glassy Si0.67B0.27La0.06OxNy (N/(N+O) = 0.49)
functional: r²SCAN
remark: a learned potential made the glass
static dielectric constant: 6.53

amorphous Hf82Ta18 oxide
functional: r²SCAN
remark: a learned potential made the glass
static dielectric constant: 19.1

glassy Ge45S35Sb20
functional: r²SCAN
remark: a learned potential made the glass
static dielectric constant: 22.1

amorphous Al83Hf10Si7 oxide
functional: r²SCAN
remark: a learned potential made the glass
static dielectric constant: 8.99

glassy As47S28Se25
functional: r²SCAN
remark: a learned potential made the glass
static dielectric constant: 10.3

glassy Zr0.93Al0.07O1.965
functional: r²SCAN
remark: a learned potential made the glass
static dielectric constant: 23.4

glassy Si0.78Al0.22OxNy (N/(N+O) = 0.43)
functional: r²SCAN
remark: a learned potential made the glass
static dielectric constant: 7.09

glassy As17Ge15Sb5Te63
functional: r²SCAN
remark: a learned potential made the glass
static dielectric constant: 26.4